Computed values

Calculations on HfSn4O10 (space group Cmmm) with r²SCAN yield a shear modulus of 100 GPa and a Young's modulus of 259 GPa.
Calculations on Bi3SeS3 (space group P2_1/m) with r²SCAN+rVV10 yield a shear modulus of 15 GPa and a Young's modulus of 40 GPa.